Simulation summary

Crystal  Symmetry  Functional  Lowest zone-center optical phonon frequency (negative if imaginary) [cm-1]
LaFe2SiP  I4mm  HISS  151.5